amorphous Al2O3 layer contacted on both sides by Mo(110), Al atom (bonded to 2 O at 1.88 Å and 4 Mo at 2.66 to 3.09 Å; 2.2 Å into the amorphous Al2O3 from the electrode's outer plane) in a stack by r2SCAN ΔSCF (remark: atoms' shifts narrowly missed their lab check; one small model of the interface; the stack has a lower, rebuilt form; the oxide's binding energies are probably too high) -> core-level Al 2p binding energy (from the Fermi level, calibrated to one measured line) 73.77 eV